Simulation summary

tetragonal ordered In0.5Al0.5P0.25Sb0.75 (P-4m2) | LDA | electron band mass: 0.05 m0
triclinic AlInBeSe3S (P1) | r²SCAN | electron band mass: 0.23 m0
orthorhombic MgCaSrAsSb (Cmc2_1) | LDA | electron band mass: 0.28 m0
orthorhombic Al2InP3 (Imm2), at the lattice parameters of InAl2As3 | LDA | electron band mass: 0.11 m0